{"formula": "LiNa₃I₄", "sg": "P-43m", "xc": "PET-OMAD-S (machine-learned potential)", "incompressibility [GPa]": 11}
{"formula": "Al₄PN₃", "sg": "P-43m", "xc": "DFT-PBE", "incompressibility [GPa]": 149}
{"formula": "TaCaB₄C₄", "sg": "P4/m", "xc": "MACE-MPA-0 (machine-learned potential)", "incompressibility [GPa]": 206}
{"formula": "MoNbCN", "sg": "R3m", "xc": "PET-MAD-S 1.6 (machine-learned potential)", "incompressibility [GPa]": 275}
{"formula": "Al₂Ru", "sg": "P4/mmm", "xc": "DFT-PBEsol", "incompressibility [GPa]": 142}
{"formula": "barium hexafluoroplumbate(IV) (BaPbF₆)", "sg": "R-3m", "xc": "SevenNet-0 (machine-learned potential)", "incompressibility [GPa]": 45}
{"formula": "Fe₂BiTiO₆", "sg": "R3", "xc": "MACE-MPA-0 (machine-learned potential)", "incompressibility [GPa]": 124}
{"formula": "VTa₂N₃", "sg": "P-6m2", "xc": "PET-OMat-S (machine-learned potential)", "incompressibility [GPa]": 315}